Simulation summary

GeTi5C5Sn (Cm) / LDA / formation energy per atom: -0.20 eV per atom
PdFe2 (C2/m) / PBE (remark: not the ground state; doubtful: it includes the strain energy of another functional's geometry) / formation energy per atom: 0.12 eV per atom